Calculated properties

We ran DFT-LDA on ordered Mg0.5Zn0.5Se (No. 160) (under biaxial strain of +2.4% in the (10-10) plane, other dimensions fixed) and found that its hole mass (harmonic mean over directions) is 0.314 m_e.
When HfSc2CaO6 (No. 123) is calculated with DFT (PBEsol) (remark: doubtful), the hole mass (harmonic mean over directions) is 0.876 m_e.
When C8H18N4O6 (No. 14) (at p = 0.5 GPa) is calculated with r2SCAN+D3(BJ) (remark: doubtful), the hole mass (harmonic mean over directions) is 6.042 m_e.
When GaAlAg2Te4 (No. 82) is calculated with PBEsol+D3, the hole mass (harmonic mean over directions) is 0.185 m_e.
When RbAgF6 (R-3) is calculated with PBEsol+D3(BJ), the hole mass (harmonic mean over directions) is 5.411 m_e.
We ran r2SCAN+SOC on CsHI2 (No. 140) (-1.5% uniaxial strain parallel to [100]) and found that its hole mass (harmonic mean over directions) is 0.802 m_e, its energy relative to the unstrained cell is 0.316 meV/atom and its uniaxial stress, positive in tension is -0.158 GPa.
We ran sX-LDA on Al2NP (Pmn21) (remark: doubtful) and found that its hole mass (harmonic mean over directions) is 0.373 m_e.
When LuLa3Ba3O9 (No. 146) is calculated with DFT (PBEsol), the hole mass (harmonic mean over directions) is 1.504 m_e.